Computed values

At the r2SCAN on r2SCAN+rVV10 geometries level, an As atom (bonded to 3 H, and to Si of the surface) of intact adsorbed AsH3 on (100)-oriented Si₀.₅Ge₀.₅ with a bare surface (tilted dimers, p(2×2) superstructure) (adsorbed at a surface density of 0.82 × 10¹⁴ per cm²) (remark: one random arrangement of the alloy; at best metastable, as a reacted form is lower) shows a ground-state Bader charge of As of 0.56 e, a net Bader charge of the core-ionized arsenic atom, core-hole charge included of 0.30 e and a Bader electrons gained by the adsorbate upon core-hole creation (overestimates the charge transfer) of 0.49. According to r2SCAN+rVV10, V_W in the near-interface region of amorphous HfO₂ on a WSe₂ monolayer (3.2 Å into the monolayer WSe2 from interface 1, at a site bonded to 6 Se, Fermi level at the VBM of monolayer WSe2, against bcc W) (remark: one site in one model; the carrier is trapped on other atoms nearby; not checked against measurements) has an E_form(q = -2) of 6.01 eV. According to r2SCAN+rVV10, wurtzite AlN with Ca on 16.7% of the cation sites and Hf on 16.7% of the cation sites ((0001) film at +3% biaxial strain, one quasi-random Al32Ca8Hf8N48 cell, uniform polarization reversal through the layered hexagonal structure) (remark: this method missed its lab check; real films switch at far lower fields) has an intrinsic Ec from the steepest slope of the path (forward) of 17.0 MV/cm and a backward-switching intrinsic Ec, from the steepest gradient of the energy–polarization path of 16.9 MV/cm. According to PBEsol on r2SCAN+rVV10 geometries, perovskite-type SrHfO₃ with 2 Na on the Sr sublattice and 1 vacancy on the O sublattice per 8 formula units (lowest-energy configuration found, zero stress, space group Pm, pseudocubic axes with a ≤ b ≤ c) (remark: not checked against measurements) has an average hafnium Born charge along a of 5.62 e, an avg. Hf Born effective charge (BEC, bb component) of 5.66 e, an average c-axis Born charge of hafnium of 5.18 e, an average oxygen Born charge along a of -2.69 e, an avg. O Born effective charge (BEC, bb component) of -2.70 e and an average c-axis Born charge of oxygen of -2.56 e.